First-principles data

We ran DFT-r2SCAN on Ru2Zn3 in P4132 and found that its nearest neighbours (Ru–Ru) is 2.44 Å and its nearest neighbours (Zn–Zn) is 2.68 Å.
We ran DFT-r2SCAN on La2AgAl4Si3 in P-4m2 and found that its nearest neighbours (Al–Si) is 2.55 Å, its nearest neighbours (Ag–Al) is 2.58 Å and its nearest neighbours (La–Al) is 3.28 Å.